Calculated properties

amorphous InGaZnO4, O atom (bonded to 2 In and 2 Ga at 1.90 to 2.26 Å), pristine structure from quench run 8 by LAK on r2SCAN geometries (remark: such values missed their lab check; a learned potential made the glass) => C_Q (e²qQ/h) of ¹⁷O 2.34 MHz